First-principles data

With r2SCAN+rVV10+SOC, we obtain for Ti substituting for Hf in Co2HfSi2 in I4/mmm (1 in 5) (remark: doubtful: it includes the strain energy of another functional's geometry) a substitutional energy of 0.75 eV.

With HSE06, we obtain for N at the O position in Cs4PtO4 in #87 (1 in every 16 substituted) (remark: doubtful: the cell isn't fully relaxed) a substitutional energy of 3.92 eV.

Calculations on S at the Se position (site 3 of 4) in HfZr2TaSe8 in #10 (1 in every 16 substituted) with vdW-DF3-opt2 yield a substitutional energy of -0.50 eV.

With r2SCAN, we obtain for Hf at the Ti position (site 1 of 2) in TiGeO4 in #47 (1 in every 8 substituted) (remark: doubtful) a substitutional energy of -0.63 eV.

With r2SCAN, we obtain for Pt at the Ru position in RuAl5 in #140 (1 in every 8 substituted) a substitutional energy of -1.03 eV.

With r2SCAN, we obtain for Hg at the In position (site 3 of 8) in In8P3As5 in #156 (1 in every 24 substituted) a substitutional energy of 1.55 eV.

With LDA, we obtain for Cd at the Al position in In3Al2P5 in #12 (1 in every 6 substituted) (remark: doubtful: it includes the strain energy of another functional's geometry) a substitutional energy of 1.19 eV.

With PBEsol, we obtain for Ga at the Zn position (site 1 of 2) in Au10Zn2Bi in #2 (1 in every 4 substituted) a substitutional energy of 0.01 eV.

With PET-OMat-S (machine-learned potential), we obtain for Zr on a lattice site in Au (gold) in #225 (1 in every 27 substituted) a substitutional energy of -1.77 eV.

Calculations on Hf substituting for Ti in TiV5Sn2 in P-4m2 (1 in 4) with r2SCAN yield a substitutional energy of 0.56 eV.

Calculations on Si at the Ga position (site 1 of 2) in MnRu4FeGa2 in #123 (1 in every 8 substituted) with PBEsol yield a substitutional energy of -1.08 eV.

With optPBE-vdW, we obtain for Se at the Te position (next to 3 Ag and 1 Te) in Ag2Te2S in #2 (1 in every 12 substituted) (remark: doubtful: it includes the strain energy of another functional's geometry) a substitutional energy of -0.02 eV.

With HSE06, we obtain for Ru at the Ta position in Ba2BiTaO6 in #12 (1 in every 4 substituted) (remark: doubtful: it includes the strain energy of another functional's geometry) a substitutional energy of 7.29 eV.

Calculations on O at the B position in Co20Al3B6 in #225 (1 in every 6 substituted) with r2SCAN (remark: doubtful) yield a substitutional energy of 0.49 eV.

Calculations on Sb at the S position (site 2 of 3) in enargite Cu3AsS4 (1 in every 16 substituted) with LDA (remark: doubtful: it includes the strain energy of another functional's geometry) yield a substitutional energy of 1.75 eV.

Calculations on Sn at the Al position (site 1 of 3) in Cu3GaAl2Se6 in #5 (1 in every 8 substituted) with vdW-DF-C09 (remark: doubtful: it includes the strain energy of another functional's geometry) yield a substitutional energy of 2.03 eV.